Simulation summary

Task: estimate the optB88-vdW//r²SCAN+rVV10 result for the reaction MoO2Cl2 → MoO2Cl* + Cl* at a full inhibitor layer of aniline (bound by aniline → C6H6N* + ½ H2; 2.7 per nm²), less one molecule per cell, on pristine W(110) (1.48 nm² cell) (remark: not checked against measurements).
Answer: transition-state energy referenced to the reactants at infinite separation -4.79 eV, transition-state energy relative to the adsorbed state 0.42 eV and reaction energy from the separated reactants to the adsorbed products -4.88 eV

Q: What does rev-vdW-DF2//r²SCAN+rVV10 give for the reaction Ru(EtCp)2 → Ru(EtCp)* + EtCp* (Ru(EtCp)2 = bis(ethylcyclopentadienyl)ruthenium) at a full inhibitor layer of imidazole (bound by imidazole → C3H3N2* + ½ H2; 6.1 per nm²), less one molecule per cell, on pristine Cu(111) (1.48 nm² cell) (remark: not checked against measurements; a surface atom is drawn up, over an unknown barrier; from a constrained structure, not a true saddle; its electronic state is in doubt)?
A: The transition-state energy referenced to the reactants at infinite separation is 3.88 eV and the transition-state energy relative to the adsorbed state is 4.49 eV.

Q: What does optB88-vdW//r²SCAN+rVV10 give for the reaction Cu(hfac)2 → Cu(hfac)* + hfac* (Cu(hfac)2 = bis(hexafluoroacetylacetonato)copper) at a full inhibitor layer of aniline (bound by aniline → C6H6N* + ½ H2; 1.9 per nm²) on pristine Ru(0001) (1.57 nm² cell) (remark: not checked against measurements; from a constrained structure, not a true saddle)?
A: The transition-state energy referenced to the reactants at infinite separation is -2.57 eV and the E_TS(inhibited) − E_TS(uninhibited), each at its best site is 1.26 eV.

Q: What does r²SCAN+rVV10 give for the reaction [C3H9O3Si]* + HfCl4 → Cl* + [C3H9O3Si]HfCl3* at a full inhibitor layer of trimethoxy(propyl)silane (bound by Si(nPr)(OMe)3 → SiC6H15O3* + ½ H2; 1.4 per nm²), less one molecule per cell, on pristine Co(0001) (1.47 nm² cell) (remark: not checked against measurements; a higher saddle may lie on the way; from a constrained structure, not a true saddle)?
A: The transition-state energy referenced to the reactants at infinite separation is -2.36 eV.

Q: What does ωB97M-V//r²SCAN+rVV10 give for the reaction OH* + Si(OH)(OtBu)3 → C12H27O4Si* + H2O (Si(OH)(OtBu)3 = tris(tert-butoxy)(hydroxy)silane) at a full inhibitor layer of (dimethylamino)trimethylsilane (bound by SiMe3(NMe2) + H* → SiC3H9* + C2H7N; 0.7 per nm²) on methylated amorphous SiO₂ with 2.8 Si-CH₃/nm² and 1.4 OH/nm² (model of SiOCH) (1.45 nm² cell) (remark: not checked against measurements; one patch of a glass that a learned potential made; the slab may have a lower form)?
A: The transition-state energy referenced to the reactants at infinite separation is 0.84 eV, the transition-state energy relative to the adsorbed state is 1.88 eV, the E_TS(inhibited) − E_TS(uninhibited), each at its best site is 0.46 eV, the reaction energy from the separated reactants to the adsorbed products is 0.27 eV and the ΔE_rxn (separated reactants → separated products) is 0.09 eV.

Q: What does ωB97M-V//r²SCAN+rVV10 give for the reaction Ru(tmm)(CO)3 → Ru(tmm)(CO)2* + CO (Ru(tmm)(CO)3 = tricarbonyl(trimethylenemethane)ruthenium) at a full inhibitor layer of aniline (bound by aniline → C6H6N* + H*; 1.7 per nm²) on amorphous HfO₂ with no terminating surface groups (1.19 nm² cell) (remark: not checked against measurements; an unconfirmed saddle; one patch of a glass that a learned potential made)?
A: The transition-state energy referenced to the reactants at infinite separation is 1.00 eV, the transition-state energy relative to the adsorbed state is 1.83 eV and the E_TS(inhibited) − E_TS(uninhibited), each at its best site is 0.85 eV.

Q: What does rev-vdW-DF2//r²SCAN+rVV10 give for the reaction O-H* + Hf(NMe2)4 → O-Hf(NMe2)3* + HNMe2 (Hf(NMe2)4 = tetrakis(dimethylamido)hafnium) on hexagonal-phase La₂O₃(0001) hydroxylated to 10.0 OH groups/nm² (1.20 nm² cell) (remark: r2SCAN+rVV10 missed its lab check on barriers; a lower path may exist; other bonds change too; the slab has a lower form; the surface has many forms, and lower ones may exist)?
A: The transition-state energy referenced to the reactants at infinite separation is -1.29 eV.

Task: estimate the HSE06-D3(BJ)//r²SCAN+rVV10 result for the reaction O-[C3H9Si]* + Hf(NMe2)4 → O-Hf(NMe2)3* + [C3H9Si]NMe2 (Hf(NMe2)4 = tetrakis(dimethylamido)hafnium) at a full inhibitor layer of (dimethylamino)trimethylsilane (bound by SiMe3(NMe2) + H* → SiC3H9* + C2H7N; 3.4 per nm²) on Si(100)-(2×1), with one OH and one H on each dimer, and every OH on the same side of the row (1.18 nm² cell) (remark: not checked against measurements; from a constrained structure, not a true saddle).
Answer: transition-state energy referenced to the reactants at infinite separation 3.83 eV and transition-state energy relative to the adsorbed state 4.45 eV